With HSE06, we obtain for the Nb-Y pair (Nb_Hf–Y_Hf) in monoclinic HfO2 (space group P2_1/c) (charge -1, spin 1/2, about C1 symmetry, nucleus: Hf with 7 O at 2.04 to 2.24 Å, 3.4 Å from the atom with the most spin) (remark: hardly checked against measurements for such a metal; the isotropic part lacks core polarization) an A_iso(¹⁷⁷Hf) of 17.7 MHz and a ¹⁷⁷Hf dipolar HFC A_dip (A∥ = A_iso + 2A_dip) of 0.39 MHz.